DFT results

| crystal | space group | case | theory | remark | result |
|---|---|---|---|---|---|
| hexagonal Rh$_{3}$CaSiGe | P$\bar{6}$m2, #187 | - | r2SCAN+D3(BJ)-ATM+SOC | doubtful | DOS within ~0.2 eV of E$_{F}$ 0.277 states/eV per atom |
| tetragonal Sn$_{2}$Zr | I4/mcm, #140 | - | GGA-PBEsol | - | DOS within ~0.2 eV of E$_{F}$ 0.504 states/eV per atom; elastic modulus C$_{11}$ 54.32 GPa; elastic modulus C$_{12}$ 64.79 GPa; elastic modulus C$_{13}$ 30.18 GPa; elastic modulus C$_{33}$ 101.4 GPa; elastic modulus C$_{44}$ 42.06 GPa |
| A15 trivanadium silicide | Pm$\bar{3}$n, #223 | under uniaxial strain of -3% in the [110] direction | WC | - | DOS within ~0.2 eV of E$_{F}$ 1.359 states/eV per atom |
| cubic NiMn$_{2}$Cr | Fm$\bar{3}$m, #225 | under biaxial strain of +2.4% in the (001) plane | optPBE-vdW | doubtful | DOS within ~0.2 eV of E$_{F}$ 1.154 states/eV per atom; mean Fermi speed 2.129 10⁵ m/s; degree of spin polarisation around E$_{F}$ -43.38 %; largest on-site spin moment 2.712 μ_B; elastic strain energy 3.247 meV per atom; average in-plane normal stress (+ tensile, − compressive) 2.508 GPa |
| tetragonal Ni$_{2}$LaP$_{2}$ | I4/mmm, #139 | - | BEEF-vdW | - | DOS within ~0.2 eV of E$_{F}$ 0.401 states/eV per atom |
| Pd2AuGaSn | P3m1 | - | DFT-LDA | - | DOS within ~0.2 eV of E$_{F}$ 0.428 states/eV per atom |
| AlB2-type ZrB2 | P6/mmm | +2.25% shear strain between [11-20] and [1-100] | DFT-LDA | - | DOS within ~0.2 eV of E$_{F}$ 0.102 states/eV per atom |
| Y2ZrN3 | P-3m1 | - | GGA-PBEsol | - | DOS within ~0.2 eV of E$_{F}$ 0.189 states/eV per atom; G$_{Hill}$ 147.4 GPa; aggregate Young's modulus Y (VRH) 356.2 GPa; elastic modulus C$_{11}$ 392.2 GPa; elastic modulus C$_{12}$ 103.3 GPa; elastic modulus C$_{13}$ 111.6 GPa |
| trigonal Ga$_{4}$N$_{3}$As | P3m1, #156 | - | r2SCAN+D3(BJ)-ATM | - | DOS within ~0.2 eV of E$_{F}$ 0.094 states/eV per atom |
| trigonal Ti$_{2}$N$_{2}$Se | P$\bar{3}$m1, #164 | - | GGA-PBEsol | - | DOS within ~0.2 eV of E$_{F}$ 0.168 states/eV per atom |
| trigonal SnHfSe$_{3}$Te | P3m1, #156 | - | rVV10 | - | DOS within ~0.2 eV of E$_{F}$ 0.135 states/eV per atom; G$_{Hill}$ 17.26 GPa; aggregate Young's modulus Y (VRH) 44.05 GPa; elastic modulus C$_{11}$ 88.17 GPa; elastic modulus C$_{12}$ 25.51 GPa; elastic modulus C$_{13}$ 14.69 GPa |
| Ag2Ga2S3Te | P3m1 | at 1 GPa | r2SCAN+D3(BJ) | - | DOS within ~0.2 eV of E$_{F}$ 0.269 states/eV per atom |
| MgYZn2Al | I-4m2 | - | DFT-LDA | - | DOS within ~0.2 eV of E$_{F}$ 0.458 states/eV per atom |
| Pb4CGe3 | P-4m2 | -1.5% biaxial strain in the (001) plane | LAK | - | DOS within ~0.2 eV of E$_{F}$ 0.214 states/eV per atom |
| Sc2Sb2S3Te3 | R-3m | - | r2SCAN+rVV10 | - | DOS within ~0.2 eV of E$_{F}$ 0.416 states/eV per atom |
| BaAu2As2 | P21/m | - | HSE06 hybrid DFT | - | DOS within ~0.2 eV of E$_{F}$ 0.345 states/eV per atom |
| cubic Ga$_{2}$Sc$_{6}$N | Fm$\bar{3}$m, #225 | under biaxial strain of +0.5% in the (001) plane | AM05 | - | DOS within ~0.2 eV of E$_{F}$ 0.875 states/eV per atom |
| W2C | P-31m | - | HSE12s | - | DOS within ~0.2 eV of E$_{F}$ 0.452 states/eV per atom |
| hexagonal GaCuSr | P6$_{3}$/mmc, #194 | - | DFT-LDA | - | DOS within ~0.2 eV of E$_{F}$ 0.790 states/eV per atom |
| hexagonal BiInCu | P6$_{3}$mc, #186 | - | MS2 | - | DOS within ~0.2 eV of E$_{F}$ 0.454 states/eV per atom |
| cubic InAg$_{2}$Ti | F$\bar{4}$3m, #216 | in the ZrAg$_{2}$In lattice | WC | - | DOS within ~0.2 eV of E$_{F}$ 0.724 states/eV per atom; mean Fermi speed 2.863 10⁵ m/s |
| cubic Ni$_{4}$RhTa | F$\bar{4}$3m, #216 | - | BLYP | - | DOS within ~0.2 eV of E$_{F}$ 1.223 states/eV per atom |
| tetragonal RuAuCaSi$_{2}$ | I$\bar{4}$m2, #119 | - | WC | - | DOS within ~0.2 eV of E$_{F}$ 0.501 states/eV per atom |
| rhombohedral Al$_{2}$AuNi | R3m, #160 | - | HSE12s+SOC | - | DOS within ~0.2 eV of E$_{F}$ 0.297 states/eV per atom; mean Fermi speed 7.535 10⁵ m/s |